Simulation summary

| formula | space group | case | functional | remark | result |
|---|---|---|---|---|---|
| Hg2MgTe4Zn | P3m1 | [11-20]–[0001] shear strain: +3.38% | HSE06 | - | average nearest-neighbor distance ⟨dNN⟩ 2.764 Å; distance from tellurium to the closest atom in its first coordination shell 2.676 Å; distance from Te to its farthest first-shell neighbor 2.837 Å |
| MgZn3STe2Se | Pmm2 | - | PBEsol | - | mh* (harmonic average over directions) 0.274 m0; Hill shear modulus 21.94 GPa; Young's modulus E in the Hill approximation 57.93 GPa; maximum phonon frequency at Γ (simulation cell) 292.5 cm^-1; enthalpy of mixing ΔH_mix from the Pmm2 end members MgZn3SSe3 and MgZn3STe3 6.794 meV atom⁻¹; Poisson's ratio νH in the Hill approximation 0.320 |
| GeOTi2 | R-3m | - | r2SCAN | - | electronic density of states near the Fermi level (within about 0.2 eV) 0.696 states/eV per atom; average electron speed at the Fermi level 3.016 10⁵ m/s; Drude plasma energy ħω_p averaged over directions 4.175 eV; bare in-plane plasma frequency ωp,ab 4.694 eV; directionally averaged resistivity–mean free path product 11.54 10⁻¹⁶ Ω m²; ab-plane ρ × λ 9.403 10⁻¹⁶ Ω m² |
| Ba3Y | P-6m2 | - | PBEsol | - | electronic density of states near the Fermi level (within about 0.2 eV) 1.598 states/eV per atom; Drude plasma energy ħω_p averaged over directions 2.223 eV; bare in-plane plasma frequency ωp,ab 2.413 eV; Drude plasma energy ħω_p along the c axis 1.782 eV; directionally averaged resistivity–mean free path product 28.86 10⁻¹⁶ Ω m²; ab-plane ρ × λ 24.49 10⁻¹⁶ Ω m² |
| CsNa2BN2 | I4/mmm | - | LDA | doubtful | mh* (harmonic average over directions) 2.776 m0 |
| Si3Sn2 | R-3m | - | HSE12s+SOC | - | calculated energy gap 0.30 eV |
| AgAlMo3Ti3 | R3 | - | PBEsol | - | electronic density of states near the Fermi level (within about 0.2 eV) 1.199 states/eV per atom; Hill shear modulus 60.85 GPa; Young's modulus E in the Hill approximation 163.7 GPa; C11 252.7 GPa; C12 147.7 GPa; C13 134.1 GPa |
| AlGa3P3Sb | Amm2 | - | PET-OMAD-S (machine-learned potential) | - | θD from the mean sound velocity 349.9 K |